First-principles data

Calculations on tetragonal SrCa2LaRh [P4/mmm] with r2SCAN yield a density of states within about 0.2 eV of the Fermi level of 0.788 states/eV per atom, a Drude plasma energy (mean over directions) of 2.891 eV, a Drude plasma energy (in the basal plane) of 2.849 eV, a Drude plasma energy (along c) of 2.971 eV, a resistivity times mean free path, ρλ (mean over directions) of 24.16 10⁻¹⁶ Ω m² and a resistivity times mean free path, ρλ (in the basal plane) of 24.81 10⁻¹⁶ Ω m².
With r2SCAN, we obtain for orthorhombic CaCdF4 [Pmmn] (2/2 superlattice) (remark: doubtful) a hole mass (harmonic mean over directions) of 2.796 m_e.
With r²SCAN+rVV10, we obtain for monoclinic Sr2Zn2In2GaPb3 [C2] an energy of formation of -0.3 eV/atom.
Calculations on tetragonal ordered ZnS0.5Se0.5 [P-4m2] (at p = 1.5 GPa) with PBEsol yield a volume of 20 Å³/atom.
Calculations on monoclinic Al2S3 (aluminium sulphide) [C2/m] with PBEsol yield a lowest optical phonon at the zone centre (negative if imaginary) of 44.74 cm⁻¹.
Calculations on tetragonal Mo4CoP [I422] with HISS yield a volume of 13 Å³/atom.
Calculations on RbAgF2 [R-3m] with r2SCAN yield a computed smallest direct gap of 3.843 eV.
Calculations on hexagonal YAgO2 [P63/mmc] (at p = 4 GPa) with SOGGA11-X yield a computed smallest direct gap of 6.426 eV.
Calculations on Cu8PdPt [P4/m] (on the lattice of Ir8PdPt) with r2SCAN yield a mean distance to the nearest neighbour of 2.699 Å and a mean distance from the Cu site to its 12 nearest neighbours of 2.727 Å.
With HSE06, we obtain for hexagonal MnB2 (manganese diboride) [P63/mmc] (same cell size and shape as WB2) a density of states within about 0.4 eV of the Fermi level of 0.232 states/eV per atom, a spin polarisation near the Fermi level of 3.84 % and a largest spin moment on one atom of 3.477 μB. When unstrained MnB2 (P6/mmm) is measured, the ordered moment is 2.6 μB (for Mn, 77 K).
Calculations on tetragonal FeIn [P4/mmm] with PBEsol yield a computed band gap of 0.0 eV.
Calculations on C49 zirconium disilicide (-3% [100] uniaxial strain) with HSE06 (remark: without LO-TO splitting) yield a top optical phonon of 464 cm-1.
Calculations on monoclinic IrAgCu3 [Cm] (+3.6% equibiaxial strain in (001), other strain components zero) with HSE06 yield a computed band gap of 0.0 eV.
With PBEsol, we obtain for orthorhombic LiInS [Cmcm] a volume of 22 Å³/atom.
With r²SCAN+SOC, we obtain for hexagonal CaZn2Ga3 [P6/mmm] a volume of 19 Å³/atom.
With HSE06, we obtain for Mg3AuGa3Ge2 [P-62m] a volume of 18 Å³/atom.